Calculated properties

W deposition on an W(110) substrate by thermal ALD with sequential exposures to WBr5 and then B2H6, doses: 10 Pa for 2 s then 100 Pa for 10 s, with 5 s purges by a mean-field microkinetic model on RPBE//rev-vdW-DF2 (worse than guessing on published processes) (remark: this model missed its lab check; self-limited growth, with solid WB favoured) => net W growth per cycle (200 °C) 1.4 atoms/nm², net W growth per cycle (300 °C) 5.3 atoms/nm²